DFT results

HSE06 predicts that a (010)-oriented surface of ordered Hg0.5Zn0.5S [Pna21, orthorhombic] (t_film = 7.9 Å) has an ionization energy of 6.59 eV. r²SCAN predicts that a (010)-oriented surface of NiZr2S4 [Cm, monoclinic] (t_film = 9.1 Å) has an ionization energy of 4.79 eV. N12-SX predicts that the (110) surface of InAlAsSb [Pmn21] (7.5 Å film) has an ionization energy of 5.17 eV. HSE06 gives a (001) film of Ni4ZnO5 (about 7 Å thick ({110} on the underlying cubic axes)) (remark: not the ground state; doubtful) an ionization energy of 4.08 eV. r²SCAN gives a (010)-oriented surface of WCs2O2F4 [C2/m, monoclinic] (t_film = 12.3 Å) an ionization energy of 5.91 eV. LDA gives a (001)-oriented surface of BaSiF6 [Fm-3m, cubic] (t_film = 12.8 Å) an ionization energy of 8.47 eV. r²SCAN gives a sheet of InSiTe3 an ionization energy of 5.51 eV. r2SCAN+D3(BJ)-ATM predicts that a 2D sheet of PdSe6I2 [P-1, triclinic] (4 layers thick) has an ionization energy of 5.69 eV. BEEF-vdW gives a (100) film of CaBi2F8 (about 8 Å thick (on the ordered crystal's own axes)) an ionization energy of 8.55 eV. PBEsol predicts that a (100)-oriented surface of Ni2CaO5 [Pmmn, orthorhombic] (t_film = 7.2 Å) has an ionization energy of 5.11 eV. PBEsol predicts that a (100)-oriented surface of orthorhombic LaS2 (t_film = 12.1 Å) has an ionization energy of 4.27 eV. HSE06 gives the (010) surface of Pb5Se3Te2 [Immm] (6.3 Å film) an ionization energy of 4.61 eV. HSE06 predicts that a (100)-oriented surface of HgMnRb2Cl6 [Fm-3m, cubic] (t_film = 14.4 Å) (remark: not the ground state) has an ionization energy of 6.81 eV. HISS gives the (11-20) surface of SrPtTeO6 [P312] (7.9 Å film) an ionization energy of 7.48 eV. HISS gives a film with its surfaces parallel to the (100) planes of AuKBr3 (thickness ≈ 11 Å, indices referred to the ordered cell, Cl substituted for the outermost Br) an ionization energy of 6.10 eV. HSE06 gives the (100) surface of MgPbSe2 [C2/m] (4.0 Å film) an ionization energy of 5.23 eV. HSE06 predicts that a (10-11)-oriented surface of CaLi4Sb2 [R-3m, rhombohedral] (t_film = 7.9 Å) has an ionization energy of 2.83 eV. r²SCAN gives a (001)-oriented surface of UGeO4 [I41/a, tetragonal] (t_film = 11.0 Å) an ionization energy of 4.85 eV. PBEsol gives the (100) surface of SrTiN2 [P4/nmm] (13.5 Å film) an ionization energy of 3.49 eV. BLYP predicts that a (100)-oriented surface of CoLaN3 [P-1, triclinic] (t_film = 16.2 Å) has an ionization energy of 2.42 eV. mBEEF gives a sheet of In5Ga3Te4Se4 [Cm] (2 layers) (remark: doubtful) an ionization energy of 5.44 eV. MS0 gives the (11-20) surface of Ca2AgAuAs2 [P-6m2] (8.8 Å film) an ionization energy of 4.08 eV. vdW-DF3-opt2 predicts that a (11-20)-oriented surface of YNaSSe [R3m, rhombohedral] (t_film = 8.0 Å) has an ionization energy of 5.20 eV. HISS+SOC gives a (11-20)-oriented surface of AlGa4P3As2 [R3m, rhombohedral] (t_film = 3.9 Å) an ionization energy of 6.27 eV. vdW-DF3-opt1 predicts that a (101)-oriented surface of Y2Ba3O6 [I4/mmm, tetragonal] (t_film = 4.3 Å) has an ionization energy of 4.17 eV. r²SCAN gives a (110)-oriented surface of NbGaO4 [I41md, tetragonal] (t_film = 7.0 Å) an ionization energy of 8.15 eV. HSEsol predicts that the (110) surface of Al2CO [I-42d] (4.7 Å film) has an ionization energy of 5.32 eV. HSE06 gives a (010)-oriented surface of CdAuKS2 [P2/c, monoclinic] (t_film = 5.3 Å) an ionization energy of 5.38 eV. LDA predicts that a film with its surfaces parallel to the (010) planes of ordered GaP0.5As0.5 (thickness ≈ 14 Å, indexed as {11-20} in the underlying hexagonal cell, Sb substituted for the outermost As) has an ionization energy of 4.96 eV. LDA gives the (11-20) surface of Na2CdSTe [P3m1] (11.4 Å film) an ionization energy of 4.88 eV. r2SCAN+D3(BJ)-ATM gives a (100)-oriented surface of NbRbAsO5Cl [P4/nmm, tetragonal] (t_film = 6.7 Å) an ionization energy of 7.31 eV. r2SCAN+rVV10 predicts that a (110)-oriented surface of AgRbC2 [P4/mmm, tetragonal] (t_film = 15.8 Å) has an ionization energy of 5.08 eV.